Within DFT-PBEsol, AsGa3NSb (space group P3m1) is found to have an E_f of 0.04 eV/atom.
C3NbSi2 (space group P3m1) was studied in r2SCAN+rVV10, where its E_f equals 0.45 eV/atom.